Compound & Symmetry & System & Functional & Remark & Result \\
\hline
(110) surface of rock salt (Fm-3m) MgO & - & with water at a chemical potential of -1.0 eV from a free molecule's energy at 0 K, lowest termination found & r2SCAN+rVV10 & not checked against measurements & water coverage 10.1 H2O per nm² \\
solid Ru(C5H4Me)(CO)2I & - & molecular crystal, space group P-1, 2 formula units per primitive cell & rev-vdW-DF2 & this method missed its lab check on differences between like compounds & ΔZPE of sublimation -2.7 kJ mol⁻¹ \\
YMoC$_{2}$ & Pnma & r2SCAN structure, axes b < a < c & LAK & - & a-axis ρ₀λ figure of merit in the constant-mean-free-path approximation 28.6 ×10⁻¹⁶ Ω m²; resistivity–mean free path product for transport along b, constant-λ approximation 16.8 ×10⁻¹⁶ Ω m²; ρλ along the c axis at constant λ 21.1 ×10⁻¹⁶ Ω m²; ρλ product (constant mean free path, from the direction-averaged conductivity) 21.1 ×10⁻¹⁶ Ω m² \\
Al(C$_{2}$H$_{5}$)Br$_{2}$* fragmentation step giving AlBr$_{2}$* + C$_{2}$H$_{5}$* on an Al$_{3}$Sc(111) slab with an Al/Sc mixed termination & - & - & rev-vdW-DF2 & this method missed its lab check & activation energy (E$_{a}$) relative to the adsorbed reactant state 0.98 eV; transition-state level on the energy profile, with the gas-phase reactant as zero -1.07 eV \\
a shorted capacitor of polar (Pca21) Hf0.5Zr0.5O2 (001) between Ta-ended TaC(111) electrodes & - & 8 cation planes thick, ordered alloy, rock-salt TaC strained to fit the film, abrupt single-domain model, polarization counted from cubic fluorite & LDA on r2SCAN+rVV10 geometries & not checked against measurements & electric field across the film thickness (negative when opposing the polarisation) 3.0 MV/cm \\
m-hafnia & - & substitutional beryllium impurity at the hafnium site (Be$_{Hf}$), net spin 0 μB at charge 0 and 1 μB at charge -1, in a metastable form at charge 0 & hybrid DFT (HSE06) & it has rearranged away from the named sites; the same atoms are lower as another defect; one charge is never the lowest (negative U) & configuration-coordinate difference ΔQ between the q = 0 and q = -1 equilibrium geometries 4.94 amu^½ Å; largest atomic displacement between the 0 and -1 charge states 0.52 Å \\
amorphous TiO2 with 4.1 OH per nm² & - & reaction [C4H12NSi]* + Ru(tmm)(CO)3 → [C4H12NSi]Ru(tmm)(CO)2* + CO (Ru(tmm)(CO)3 = tricarbonyl(trimethylenemethane)ruthenium) at a full inhibitor layer of bis(dimethylamino)dimethylsilane (bound by SiMe2(NMe2)2 + H* → SiC4H12N* + C2H7N; 2.0 per nm²), 1.46 nm² cell & optB88-vdW//r2SCAN+rVV10 & not checked against measurements; an unconfirmed saddle; one patch of a glass that a learned potential made & saddle-point energy relative to the isolated reactants 1.08 eV; energy barrier with respect to the adsorbed state 1.87 eV \\
(N$_{2}$)_i in amorphous In–Ga–Zn–O (In:Ga:Zn = 1:1:4) & - & at a site beside a void where it rests at charge 0 as an N2 molecule, with N bonded to no metal, and N bonded to no metal, Fermi level at the conduction band minimum, against N2 gas & DD-PBE0 & a learned potential made the glass; not checked against measurements; without dispersion; one site in one model & formation energy in charge state 0 0.65 eV \\
amorphous InGaZnO4 of low density (4.75 g/cm³) & - & Zn atom (bonded to 4 O; 3.00 Å from the defect) at an O vacancy holding one H (charge -1; as H on metal; the missing O was bonded to 3 In; nearest metals In at 1.6 Å, In at 1.9 Å, In at 2.1 Å, Zn at 3.0 Å and Zn at 3.3 Å) & LAK on r2SCAN geometries & such values missed their lab check; a learned potential made the glass; it may ionize in a larger cell; metals trap two of the electrons, and in HSE06 such forms are almost never as stable as charge +1 & ⁶⁷Zn quadrupolar coupling constant C_Q 27.1 MHz \\
β-phase Si$_{3}$N$_{4}$(0001) with surface group densities of 6.0 nm⁻² (NH$_{2}$) and 6.0 nm⁻² (NH) & - & reaction N-MoCl4* + NH3 → N-MoCl3(NH2)* + HCl (co-reactant's ligand exchange; following N-H* + MoCl5 → N-MoCl4* + HCl; the grafted Mo is bonded to one N of the surface; one surface proton has also moved), 1.50 nm² cell & rev-vdW-DF2//r2SCAN+rVV10 & r2SCAN+rVV10 missed its lab check on barriers; other bonds change too & backward barrier from the adsorbed products 0.49 eV; overall activation energy, largest rise from any state to a later one, with desorption included 1.45 eV \\
amorphous SiO$_{2}$ surface bearing 4.1 OH groups per nm² & - & benzotriazole adsorbed, 1.45 nm² cell & r2SCAN+rVV10 & not checked against measurements; one patch of a glass that a learned potential made; the slab has a lower form & energy of molecular adsorption, with negative values meaning bound -1.44 eV \\
gaseous MoO2(OEt) & - & name: ethoxodioxomolybdenum & ωB97X-D3(BJ) & - & min. Mo-O distance (centre to ligand) 1.681 Å; longest Mo–O distance from the central atom to a ligand 1.854 Å; smallest oxygen–molybdenum–oxygen angle 113 deg; widest O–Mo–O angle 120 deg \\
diamond cubic silicon & Fd$\bar{3}$m & gold at an interstitial site (Au$_{i}$), in the lowest form on its migration path & hybrid DFT (HSE06) & the same calculation in r2SCAN missed its lab check & lowest principal value of the force dipole tensor at defect charge q = +1, Fermi level at the top of the valence band (positive when it dilates the crystal) 8.8 eV; intermediate principal value of the force dipole tensor (elastic dipole, positive for dilation of the crystal) in the +1 charge state, E$_{F}$ at the valence band top 12.4 eV; most positive principal value of the elastic dipole tensor for charge state +1, Fermi level pinned at the VBM (positive for an expansive defect) 12.4 eV \\
reaction Al(C2H5)(acac)* → Al(C2H5)* + acac* on Al-terminated RuAl(100) & - & acac: acetylacetonate & harmonic transition-state theory on optB88-vdW//rev-vdW-DF2 & the same calculation in rev-vdW-DF2 missed its lab check on barriers; only an estimate, as no saddle converged & base-10 logarithm of the forward reaction rate constant in s⁻¹ at 200 °C -8.6; base-10 logarithm of the forward reaction rate constant in s⁻¹ at 300 °C -4.3; base-10 logarithm of the forward reaction rate constant in s⁻¹ at 400 °C -1.2; lg(k$_{rev}$/s⁻¹) at 300 °C, site-normalised, unit coverages 11.8 \\
In$_{2}$O$_{3}$ in the amorphous state & - & 12 O atoms (those within 4 Å of the defect) at an O vacancy holding one H (charge +1; as H on metal; the missing O was bonded to 3 In; nearest metals In at 2.1 Å, In at 2.3 Å, In at 3.1 Å, In at 3.7 Å and In at 3.9 Å) & DFT (r2SCAN) & not checked against measurements; a learned potential made the glass; includes a lasting rearrangement of the glass; without the cell's charged background, about 0.2 eV higher per unit of positive charge & initial-state ⟨E$_{B}$(defect) − E$_{B}$(no defect)⟩ for the O 1s level of the same atoms -0.03 eV \\
free-standing ZrO$_{2}$ slab (parent phase: polar orthorhombic Pca21, orientation: (101), cation layers: 8) & - & polar axis c, at -3% biaxial strain, bare, faces named by its polarization as cut & r2SCAN on r2SCAN+rVV10 geometries & not checked against measurements; the film left that phase as it relaxed, and what it became depends on the search & (E$_{slab}$ − N·E$_{bulk}$)/(2A), with E$_{bulk}$ at the same strain as the slab 1.667 J m-2; energy relative to the unstrained bulk monoclinic (P21/c) phase 591.5 meV per cation; vacuum level difference between the polar faces (positive minus negative) 0.00 eV \\
amorphous In-Ga-Zn oxide (In:Ga:Zn = 1:3:2) & - & Zn atom (bonded to 4 O and 1 H; to 4 O without the defect; 2.19 Å from the defect) at interstitial H (charge -1; as H on metal; nearest metals In at 1.8 Å, Zn at 2.2 Å, Zn at 2.9 Å, Zn at 2.9 Å and Ga at 3.1 Å) & HSE06 on r2SCAN geometries & such values missed their lab check; a learned potential made the glass; usually not the lowest form at this charge; includes a lasting rearrangement of the glass & ⁶⁷Zn quadrupolar coupling constant C_Q 40.1 MHz \\
fluorinated β-phase Ga$_{2}$O$_{3}$(010) with 11.6 F per square nanometre & - & reaction GaH* + F* + SiH4(g) → GaH2* + SiH3F(g) at a top Ga atom (originally bonded to 3 F and 2 O), 1.37 nm² cell & RPBE//r2SCAN+rVV10 & not checked against measurements; a state may be metastable; the surface is metastable, as it has a lower form & reaction energy for uptake of the ligand 0.15 eV \\
Ru(0001) with a terrace O density of 1.0 per nm² & - & etch step *Ru + *O → RuO(g) (the Ru is an adatom, and takes O from the terrace), 1.01 nm² cell & rev-vdW-DF2//r2SCAN+rVV10 & not checked against measurements; its electronic state is in doubt & energy barrier 0.31 eV; backward barrier from the adsorbed product state 0.13 eV \\
Pt(111)/w-AlN(0001)/Pt(111) capacitor in short circuit & - & 6 cation planes thick, fcc Pt strained to fit the film, abrupt single-domain model & HSE06 band edges on the r2SCAN+rVV10 line-up & this method missed its lab check; the film is so thin that its interfaces distort its middle; an electrode reconstructed & n-type SBH (polarization away from the interface) 3.59 eV; electron Schottky barrier height with polarization pointing toward the interface 3.61 eV; hole barrier height for polarization directed away from the interface 2.08 eV; hole Schottky barrier height with polarization pointing toward the interface 2.06 eV \\
gallium zinc oxide (amorphous, 5 Ga per 1 Zn) & - & O atom (neighbours Ga at 1.86 Å (which has 3 O), Ga at 1.96 Å (5 O), Ga at 2.05 Å (6 O), Ga at 2.19 Å (5 O); 2.83 Å from the defect) at an O vacancy (charge +1; the missing O was bonded to 3 Ga; nearest metals Ga at 1.8 Å, Ga at 2.0 Å, Ga at 2.3 Å, Ga at 3.2 Å and Ga at 3.7 Å) & HSE06 on r2SCAN geometries & not checked against measurements; a learned potential made the glass; this form is never the stable one in HSE06 & oxygen-17 isotropic hyperfine coupling (HFC) -63.9 MHz; smallest-magnitude ¹⁷O A-tensor principal component -54.5 MHz; intermediate-magnitude ¹⁷O A-tensor principal component -54.7 MHz; oxygen-17 principal hyperfine parameter A of largest magnitude -82.4 MHz \\
ligand-loss step (cyclo[CCHCHCHCH])Rh(COD)(ad) → cyclo[CCHCHCHCH](ad) + Rh(COD)(ad) on the (111) facet of Rh & - & cod: 1,5-cyclooctadiene & RPBE//rev-vdW-DF2 & this method puts whole depositions too far uphill & Δ$_{r}$E for separately adsorbed species 0.36 eV \\
gas-phase dissociative electron attachment e⁻ + AlH(OMe)2 → AlH(OMe)⁻ + OCH3 & - & - & PBE0-D3(BJ)//ωB97X-D3(BJ) & not checked against measurements & 0 K thermochemical threshold energy 3.55 eV \\
gaseous AlMe2(OSiH3) & - & name: dimethyl(siloxo)aluminium & ωB97M-V//ωB97X-D3(BJ) & - & C 2p character of the orbital vacated on vertical ionization 67 %; O 2p character of the orbital vacated on vertical ionization 13 %; H 1s character of the orbital vacated on vertical ionization 8 %; Al 3p character of the orbital vacated on vertical ionization 5 %; C 2s character of the orbital vacated on vertical ionization 4 %; hole-orbital RMS radius (vertical ionisation) 2.1 Å \\